{"compound": "potassium iridium telluride (KIrTe2)", "space_group": "R-3m, no. 166", "method": "r2SCAN+rVV10", "mean atomic volume [Å³/atom]": 27.6}
{"compound": "CsLi2Re3O12", "space_group": "R-3c", "method": "r2SCAN, of the electrons alone, at long wavelengths", "optical index n": 1.577, "birefringence magnitude": 0.027}
{"compound": "LaCuIn", "space_group": "P-62m", "method": "PBEsol", "magnetization M [μB/atom]": 0.00}
{"compound": "RbICl2", "space_group": "R-3m, no. 166", "system": "carriers: both", "method": "a calculation of masses (PBEsol's bands fitted to HSE06's, with spin-orbit coupling)", "HSE06 electron effective mass along the lightest direction [m₀]": 0.50, "HSE06 electron effective mass along the heaviest direction [m₀]": 2.12, "m*_DOS,e (HSE06) [m₀]": 1.89, "assured conduction-band density of states effective mass at the HSE06 level [m₀]": 1.89, "HSE06 conduction-band complexity factor": 2.5, "assured HSE06 conduction-band complexity factor": 2.5}
{"compound": "potassium ruthenium tin hydride (K2RuSnH6)", "space_group": "Fm-3m, no. 225", "method": "a calculation of effective masses (r2SCAN on HSE06's structure, without spin-orbit coupling)", "minimum eigenvalue of the hole effective-mass tensor [m₀]": 0.52, "maximum eigenvalue of the hole effective-mass tensor [m₀]": 0.52, "splitting between the top two valence bands at the VBM [eV]": 0.22, "minimum CB to CB+1 separation ΔE_min around the CBM [eV]": 0.00, "minimum splitting between the top two valence bands near the VBM [eV]": 0.12, "splitting between the spin-up and spin-down conduction band minima [eV]": 0.00}
{"compound": "LiMgH3", "space_group": "R3c", "method": "GW (G₀W₀@r2SCAN)", "calculated bandgap energy [eV]": 6.64}
{"compound": "Zr3B5C", "space_group": "P-62m", "method": "r²SCAN", "magnetization M [μB/atom]": 0.00}
{"compound": "BaMg4SiSb2", "space_group": "R-3m, no. 166", "method": "r²SCAN", "enthalpy of formation [eV atom⁻¹]": -0.66}
{"compound": "Tl2NiSiS4", "space_group": "I4/mcm, no. 140", "method": "r2SCAN+rVV10, averaged at 300 K", "average hole effective mass [m₀]": 0.732}
{"compound": "lead titanium oxide (Pb3Ti2O7)", "space_group": "Imm2, no. 44", "method": "r2SCAN+rVV10", "mean atomic volume [Å³/atom]": 13.8}
{"compound": "iridium beryllium silicide (Ir2BeSi)", "space_group": "Fm-3m, no. 225", "method": "r²SCAN", "magnetization M [μB/atom]": 0.00}
{"compound": "CsPN2", "space_group": "Cmce, no. 64", "method": "r²SCAN", "mean atomic volume [Å³/atom]": 18.2}
{"compound": "thallium antimonide (TlSb)", "space_group": "Fm-3m, no. 225", "method": "PBE", "enthalpy of formation [eV atom⁻¹]": 0.20}
{"compound": "beta-CuI", "space_group": "P-3m1, no. 164", "method": "r2SCAN+D4", "calculated density [g cm⁻³]": 5.96, "experimental value": "CuI (F-43m): density 5.63 g/cm³ (298 K)"}
{"compound": "rhombohedral CsGeBr3", "method": "at 0 K, r2SCAN+rVV10", "largest clamped electro-optic coefficient [pm/V]": 46.85, "n³r^S in the optimum orientation [pm/V]": 533.7, "maximum ratio of clamped n³r to the dielectric constant in the field direction [pm/V]": 37.80}
{"compound": "K3Cu3P2", "space_group": "R-3m", "method": "HSE06", "calculated minimum direct energy gap [eV]": 2.09}